## orthorhombic ZnBe2S3 (space group Cmc21), temperature: 300
Boltzmann equation in PET-MAD, on a structure that the potential relaxed and DFT didn't results
isotropic average of the lattice thermal conductivity κl at 300 K from MLP-based BTE calculations: 22.21 W/(m·K)
κL along the highest-κL direction (BTE, MLIP, 300 K): 24.14 W/(m·K)
LTC in the most thermally resistive direction at 300 K from the phonon Boltzmann equation with MLIP force constants: 20.10 W/(m·K)
ratio of largest to smallest principal lattice thermal conductivity at 300 K from the phonon Boltzmann equation with a machine-learnt potential: 1.20
average lattice thermal conductivity without isotope scattering at 300 K from the Boltzmann transport equation with a machine-learned interatomic potential: 23.12 W/(m·K)
MLIP-BTE average phonon linewidth normalized by frequency at 300 K: 0.60 %